Simulation summary

r2SCAN meta-GGA predicts that Nb (Im-3m) (in tension along [100], other stresses relaxed) (remark: past the first instability in r2SCAN) has a transverse strain (along [010], at 20% tensile strain) of -5.9 %.

r2SCAN meta-GGA gives C (Fd3̄m) (relaxed [100] tensile loading at a fixed hydrostatic pressure of −2 GPa, stress and strain measured from equilibrium at that pressure) a transverse strain (along [010], at 30% tensile strain) of 1.6 %, a transverse strain (along [010], at 32.5% tensile strain) of 2.1 %, a transverse strain (along [010], at 35% tensile strain) of 2.6 %, a transverse strain (along [010], at 37.5% tensile strain) of 3.1 %, a transverse strain (along [010], at 40% tensile strain) of 3.7 % and a transverse strain (along [010], at 42.5% tensile strain) of 4.2 %.

r2SCAN meta-GGA gives Al (Fm-3m) (in tension along [221], other stresses relaxed) a transverse strain (along [1-10], at 1% tensile strain) of -0.2 %, a transverse strain (along [1-10], at 2.5% tensile strain) of -0.6 %, a transverse strain (along [1-10], at 5% tensile strain) of -1.0 %, a transverse strain (along [1-10], at 7.5% tensile strain) of -1.5 %, a transverse strain (along [1-10], at 10% tensile strain) of -1.8 % and a transverse strain (along [1-10], at 12.5% tensile strain) of -2.1 %.

r2SCAN meta-GGA predicts that NiAl (Pm3̄m) (uniaxial tension along [111] superimposed on a constant hydrostatic pressure of 8 GPa, other stress components relaxed, stress and strain relative to the hydrostatic state) has a transverse strain (perpendicular to the load and to [1-10], at 1% tensile strain) of -0.2 %, a transverse strain (perpendicular to the load and to [1-10], at 2.5% tensile strain) of -0.5 %, a transverse strain (perpendicular to the load and to [1-10], at 5% tensile strain) of -1.0 %, a transverse strain (perpendicular to the load and to [1-10], at 7.5% tensile strain) of -1.5 %, a transverse strain (perpendicular to the load and to [1-10], at 10% tensile strain) of -2.1 % and a transverse strain (perpendicular to the load and to [1-10], at 12.5% tensile strain) of -2.5 %.

r2SCAN meta-GGA predicts that SiC (P63mc) (4H polytype, in compression along [10-10], other stresses relaxed) has a transverse strain (along [-12-10], at 0.8% compressive strain) of 0.2 %, a transverse strain (along [-12-10], at 2% compressive strain) of 0.5 %, a transverse strain (along [-12-10], at 4% compressive strain) of 1.0 %, a transverse strain (along [-12-10], at 6% compressive strain) of 1.6 %, a transverse strain (along [-12-10], at 8% compressive strain) of 2.4 % and a transverse strain (along [-12-10], at 10% compressive strain) of 3.2 %.

r2SCAN meta-GGA predicts that an ordered substitutional alloy with C occupying 1/32 of the Si sites in Si (Fd3̄m) (cell formula Si₃₁C, SG I4̄3m, charge 0, tensile axis [111], other σ_ij = 0) (remark: past the peak, where the crystal may have given way) has a transverse strain (along [1-10], at 13.1% tensile strain) of -1.4 %.

r2SCAN meta-GGA predicts that GaAs (F4̄3m) (stretched along [110], otherwise unconstrained) has a transverse strain (perpendicular to the load and to [001], at 30% tensile strain) of 0.5 % and a transverse strain (perpendicular to the load and to [001], at 32.5% tensile strain) of 0.3 %.

r2SCAN meta-GGA predicts that SrTiO3 (Pm-3m) (cubic perovskite structure, in tension along [100], other stresses relaxed) (remark: in r2SCAN the structure is unstable, or nearly so, even before it's strained) has a transverse strain (along [010], at 30% tensile strain) of -4.0 %.